Computed values

Task: estimate the MACE-MPA-0 (machine-learned potential) result for orthorhombic cesium gold zinc selenide (CsAuZnSe2) (Cmme, no. 67) (shear strain of +2.25% between the [001] and [100] directions).
Answer: ΔE vs. the undeformed cell 0.520 meV/atom and τ_shear 0.237 GPa

Q: What does mBEEF give for rhombohedral ordered Mg0.5Cd0.5O (R-3m, no. 166) (biaxially strained by +2% in the (0001) plane)?
A: The ΔE vs. the undeformed cell is 7.354 meV/atom and the average in-plane stress (tensile positive) is 5.334 GPa.

Task: estimate the r²SCAN result for hexagonal O1 Sr1 Te1 Zn1 (P6_3mc, no. 186) ((10-10)-plane biaxial strain: +1.5%, cell clamped out of plane).
Answer: ΔE vs. the undeformed cell 3.640 meV/atom and average in-plane stress (tensile positive) 1.597 GPa

Task: estimate the PET-OMat-S (machine-learned potential) result for ZnTiN2 (I-42d) (+4.5% biaxial strain in the (001) plane, other dimensions held).
Answer: ΔE vs. the undeformed cell 44.99 meV/atom and average in-plane stress (tensile positive) 11.87 GPa

Task: estimate the GFN1-xTB (tight binding) result for rhombohedral ordered AlP0.5As0.5 (R-3m, no. 166) ((0001)-plane biaxial strain: +2.4%, cell clamped out of plane).
Answer: ΔE vs. the undeformed cell 11.22 meV/atom and average in-plane stress (tensile positive) 4.176 GPa

Q: What does r²SCAN give for wurtzite BP (+1.6% [0001] uniaxial strain, lateral dimensions fixed)?
A: The ΔE vs. the undeformed cell is 4.196 meV/atom and the σ_uniaxial (tensile > 0) is 7.303 GPa.

Task: estimate the BEEF-vdW result for rhombohedral magnesium bismuth oxide (MgBiO3) (R-3, no. 148) (biaxially strained by +2% in the (10-10) plane).
Answer: ΔE vs. the undeformed cell 6.754 meV/atom and average in-plane stress (tensile positive) 3.973 GPa

Task: estimate the GGA-PBEsol result for Cu4Zn2Si2Se5S3 (P1) (+6.75% shear strain between [001] and [100]).
Answer: ΔE vs. the undeformed cell 7.643 meV/atom and τ_shear 1.850 GPa

Task: estimate the r²SCAN result for orthorhombic Al1 Ga2 N1 P2 (Imm2, no. 44) (biaxially strained by -2% in the (001) plane).
Answer: ΔE vs. the undeformed cell 7.798 meV/atom and average in-plane stress (tensile positive) -3.802 GPa

Q: What does PET-OMat-S (machine-learned potential) give for beta-HfMo2O8 (C2/c, no. 15) (-3% axial strain in the [100] direction)?
A: The ΔE vs. the undeformed cell is 2.692 meV/atom and the σ_uniaxial (tensile > 0) is -2.123 GPa.

Q: What does GGA-PBEsol give for rhombohedral As3 B7 P2 Sb2 (R3m, no. 160) (biaxially strained by +3.6% in the (11-20) plane) (remark: doubtful: two programs disagree under PBEsol)?
A: The ΔE vs. the undeformed cell is 36.26 meV/atom.

Q: What does GGA-PBEsol give for tetragonal ordered Rb0.5Li0.5Cl (P4/nmm, no. 129) (+0.8% axial strain in the [001] direction)?
A: The ΔE vs. the undeformed cell is 0.121 meV/atom and the σ_uniaxial (tensile > 0) is 0.297 GPa.